DFT results

Task: estimate the HSE06 ΔSCF on r²SCAN+rVV10 geometries result for a surface Al atom (bonded to 3 O, and to N of the adsorbate; 0.3 Å above the adsorbate-free surface's top heavy atom) beside intact adsorbed aniline on bare α-Al2O3 (0001) substrate (coverage 0.73 per nm²).
Answer: Al 2p3/2 CLS relative to the substrate component -0.21 eV